{"compound": "BiGa(BO₃)₂", "space_group": "R-3", "method": "r2SCAN", "calculated density [g/cm3]": 6.21, "decomposition energy (negative if stable) [meV/atom]": 10, "cohesive energy of the solid [eV per atom]": 5.62}
{"compound": "Rb₂NaGdF₆", "space_group": "Fm-3m", "method": "PBE", "calculated density [g/cm3]": 4.12, "decomposition energy (negative if stable) [meV/atom]": 0, "cohesive energy of the solid [eV per atom]": 4.60}
{"compound": "manganic oxide (Mn₂O₃)", "space_group": "C2/c", "method": "r2SCAN", "calculated density [g/cm3]": 5.14, "decomposition energy (negative if stable) [meV/atom]": 27, "cohesive energy of the solid [eV per atom]": 5.04, "experimental value": "Mn2O3 (phase not stated): density = 4940 kg/m³, cohesive energy = 4.71 eV per atom (heats of formation)"}
{"compound": "NiAs-type TiTe", "space_group": "P63/mmc", "method": "PBE", "calculated density [g/cm3]": 6.82, "decomposition energy (negative if stable) [meV/atom]": 110, "cohesive energy of the solid [eV per atom]": 4.46, "total DOS at the Fermi energy [per eV per atom]": 0.78}
{"compound": "Na₂NiMn₄Cl₁₃", "space_group": "P-1", "method": "r2SCAN+U", "calculated density [g/cm3]": 2.76, "decomposition energy (negative if stable) [meV/atom]": 13}
{"compound": "Mg2Zr5Pt", "space_group": "I4/mcm", "method": "r2SCAN", "calculated density [g/cm3]": 6.56, "decomposition energy (negative if stable) [meV/atom]": 175, "cohesive energy of the solid [eV per atom]": 4.85, "total DOS at the Fermi energy [per eV per atom]": 1.11}
{"compound": "Li2InGaSn2", "space_group": "P-4m2", "method": "r2SCAN", "calculated density [g/cm3]": 5.13, "cohesive energy of the solid [eV per atom]": 2.75, "total DOS at the Fermi energy [per eV per atom]": 0.041}
{"compound": "Mg₅As₃H", "space_group": "R3m", "method": "r2SCAN+rVV10", "calculated density [g/cm3]": 2.48, "cohesive energy of the solid [eV per atom]": 2.75}
{"compound": "Li₂ZnSi", "space_group": "F-43m", "method": "r2SCAN", "calculated density [g/cm3]": 3.29, "decomposition energy (negative if stable) [meV/atom]": 29, "cohesive energy of the solid [eV per atom]": 2.61}
{"compound": "Cs₂Co₂O₅", "space_group": "R-3c", "method": "r2SCAN", "calculated density [g/cm3]": 3.87, "cohesive energy of the solid [eV per atom]": 4.13}
{"compound": "HfTiIr₂Sn₂", "space_group": "P-6", "method": "r2SCAN", "calculated density [g/cm3]": 12.85, "cohesive energy of the solid [eV per atom]": 5.99, "total DOS at the Fermi energy [per eV per atom]": 0.37}
{"compound": "Re₂FeB₂", "space_group": "Immm", "method": "r2SCAN", "calculated density [g/cm3]": 14.97, "decomposition energy (negative if stable) [meV/atom]": 109, "cohesive energy of the solid [eV per atom]": 6.62, "total DOS at the Fermi energy [per eV per atom]": 0.46}